We ran DFT (PBEsol) on ordered Zn0.5Hg0.5S0.5Se0.5 [Cc] and found that its average bond length from Hg to its 4 closest atoms is 2.601 Å and its average bond length from Zn to its 4 closest atoms is 2.386 Å.

When the (101) surface of CaMg2Cu4 [I4/mcm] (11.1 Å film) is calculated with DFT (r2SCAN), the E_surf is 1.07 J m-2.

We ran DFT (r2SCAN) on Al at the Ga position in LaPd2Ga [R-3m] (1 in 8) and found that its cell parameter a is 4.413 Å, its unit-cell edge length c is 14.77 Å, its average distance from the dopant site to its 6 nearest neighbors is 2.608 Å and its relative change in volume per atom is 0.131 %.

When a neutral Ni vacancy defect in NiTeO4 [Imma] (24-atom cell) is calculated with r2SCAN+rVV10 (remark: not the ground state), the calculated max. energy gap near E_F is 0.776 eV and the calculated HOMO-LUMO gap is 0.776 eV.

When VCr2CoRh4 [I4/mmm] is calculated with DFT (r2SCAN) (remark: doubtful: it includes the strain energy of another functional's geometry), the ΔH_f is -0.05 eV per atom.

When In at the Mg position in double perovskite Ba2MgUO6 (1 in 4) is calculated with hybrid DFT (HSE06), the calculated max. energy gap near E_F is 1.958 eV, the calculated HOMO-LUMO gap is 1.178 eV, the net spin magnetisation per cell is 1 μ_B and the maximum local spin moment is 1.061 μ_B.

When a neutral Hf vacancy defect (site 1 of 2) in CuInHf2O6 [R3] (40-atom cell) is calculated with r2SCAN+rVV10, the net spin magnetisation per cell is 4 μ_B and the maximum local spin moment is 0.854 μ_B.

When Y4Ga3Au [Cm] is calculated with PET-OMAD-S (machine-learned potential), the G_Hill is 28.42 GPa, the polycrystalline Young's modulus (Hill) is 74.94 GPa, the highest phonon frequency at q = 0 for the cell used in the calculation is 206.6 cm-1, the ν_VRH is 0.319, the isotropic aggregate V_P is 3.954 km/s and the v_t (polycrystal) is 2.040 km/s.

When K2SrZn2S4 [C2/m] is calculated with hybrid DFT (HSE06), the cell parameter a is 15.82 Å, the lattice parameter b is 4.041 Å, the unit-cell edge length c is 8.013 Å, the ρ is 3.015 g/cm^3, the average nearest-neighbor distance ⟨d_NN⟩ is 2.615 Å and the angle β between the conventional lattice vectors a and c is 114.0 degrees.

We ran PBEsol+DMFT on Ta2RuCN2 [Pm] and found that its largest paramagnetic-state d-shell local moment at long times is 0.207 μ_B, its maximum short-time (τ = 0) d-shell moment is 1.576 μ_B and its quasi-particle mass in units of the bare band mass is 1.134.

We ran DFT (r2SCAN) on a neutral Sc vacancy in Sc2CoGa [P4/mmm] (32-atom cell, from the pure elements) and found that its defect formation enthalpy ΔH_f is 2.93 eV.

We ran DFT (r2SCAN) on CaPdAuGa2 [P4/nmm] and found that its cell parameter a is 4.220 Å, its unit-cell edge length c is 10.88 Å, its ρ is 8.275 g/cm^3, its average nearest-neighbor distance ⟨d_NN⟩ is 2.674 Å and its minimum atomic pair distance r_min is 2.502 Å.

We ran hybrid DFT (HSE06) on the SrZn2Sn2 (100) surface [P2_1/m] (9.4 Å film) (remark: doubtful) and found that its mean density of states in a window of roughly ±0.2 eV centred on E_F is 0.231 states/eV per atom.

When Pt3B2 [R-3c] is calculated with PET-OMAD-S (machine-learned potential) (remark: without LO-TO splitting), the maximum zone-center phonon frequency (no LO-TO splitting) is 579 cm-1.

We ran hybrid DFT (HSE06) on NbPt3 [P21/m] and found that its mean density of states in a window of roughly ±0.4 eV centred on E_F is 0.328 states/eV per atom.

When Ti4TaAl5 [P2/m] is calculated with DFT (PBEsol), the θ_D from the mean sound velocity is 491.2 K.